Calculated properties

When the recoil ejection of Cl from the surface of hydroxylated α-Al2O3(0001), with 15.3 bridging OH per nm², then modified (OH replaced by Cl: 0.7 per nm²) (outermost Cl atom with 1 Cl-Al bond to the surface, recoil along the outward surface normal, 1.37 nm² cell, 0 K) is calculated with RPBE on r2SCAN geometries (remark: not checked against measurements), the unrelaxed removal energy of neutral Cl (all atoms fixed) is 4.67 eV.
We ran RPBE on r2SCAN geometries on the recoil ejection of Ga from the surface of bare GaAs(110) (kick along the outward normal to the Ga atom, which has 3 Ga-As bonds to the surface and lies 0.66 Å below the highest atom, 1.35 nm² cell at 0 K) (remark: not checked against measurements) and found that its unrelaxed removal energy of neutral Ga (all atoms fixed) is 4.84 eV.
We ran RPBE on r2SCAN geometries on the recoil ejection of SiF from the surface of reconstructed amorphous SiO2 with F (SiF recoiling as a unit along the outward normal, bound to the surface by 3 Si–O bonds, its Si initially 1.22 Å below the uppermost atom, 1.45 nm² supercell at 0 K) (remark: not checked against measurements; a learned potential made the glass) and found that its rigid separation energy of neutral SiF from the surface (no atoms relaxed) is 14.89 eV.
When the recoil ejection of GeBr from the surface of clean Ge(100)-p(2×2) buckled-dimer surface after addition of 1.6 Br atoms per nm² (recoil group: whole GeBr, direction: outward normal, Ge-Ge bonds to surface: 3, depth of group's Ge below highest atom: 2.18 Å, cell: 1.28 nm², temperature: 0 K) is calculated with r2SCAN+rVV10 on r2SCAN geometries (remark: the same calculation in r2SCAN missed its lab check on differences between elements' cohesive energies), the rigid separation energy of neutral GeBr from the surface (no atoms relaxed) is 4.86 eV.